TlCaSbI6 in P312 by r2SCAN+rVV10 → average Bader volume per Tl atom 33.3 Å3, average Bader volume per Ca atom 14.6 Å3, average Bader volume per Sb atom 23.1 Å3, average Bader volume per I atom 52.2 Å3
Y3Sc2S7 in C2/m by r2SCAN meta-GGA → average Bader volume per Y atom 14.5 Å3, average Bader volume per Sc atom 10.5 Å3, average Bader volume per S atom 27.3 Å3
SrGaAs in Pnma by r2SCAN+rVV10 → average Bader volume per Sr atom 19.6 Å3, average Bader volume per Ga atom 21.9 Å3, average Bader volume per As atom 35.3 Å3
LaTa2O6 in C2/m by r2SCAN meta-GGA → average Bader volume per La atom 19.4 Å3, average Bader volume per Ta atom 9.7 Å3, average Bader volume per O atom 14.9 Å3
C16H12FIO3S in P-1 by r2SCAN+rVV10 → average Bader volume per C atom 10.3 Å3, average Bader volume per H atom 6.5 Å3, average Bader volume per O atom 16.6 Å3, average Bader volume per S atom 6.8 Å3, average Bader volume per I atom 46.6 Å3, average Bader volume per F atom 16.9 Å3
ordered Sr0.5Ca0.5Po in R-3m by r2SCAN+rVV10 → average Bader volume per Sr atom 21.0 Å3, average Bader volume per Ca atom 15.6 Å3, average Bader volume per Po atom 55.4 Å3
C13H22O in P-1 by r2SCAN+rVV10 → average Bader volume per C atom 8.8 Å3, average Bader volume per H atom 7.1 Å3, average Bader volume per O atom 18.9 Å3
ordered Ag3In0.5Ga0.5 in P4/mmm by r2SCAN meta-GGA → average Bader volume per Ag atom 17.9 Å3, average Bader volume per In atom 18.3 Å3, average Bader volume per Ga atom 15.8 Å3
CeZnPN in R-3m by r2SCAN meta-GGA → average Bader volume per Ce atom 17.6 Å3, average Bader volume per Zn atom 13.3 Å3, average Bader volume per P atom 23.6 Å3, average Bader volume per N atom 14.4 Å3
Ag3BS3 in C2/c by r2SCAN meta-GGA → average Bader volume per Ag atom 19.8 Å3, average Bader volume per B atom 4.2 Å3, average Bader volume per S atom 24.2 Å3
Sc3RhGa12 in P4/mmm by r2SCAN meta-GGA → average Bader volume per Sc atom 11.3 Å3, average Bader volume per Rh atom 18.0 Å3, average Bader volume per Ga atom 17.5 Å3
RbCdRhCl6 in P312 by r2SCAN+rVV10 → average Bader volume per Rb atom 28.5 Å3, average Bader volume per Cd atom 16.0 Å3, average Bader volume per Rh atom 13.2 Å3, average Bader volume per Cl atom 30.1 Å3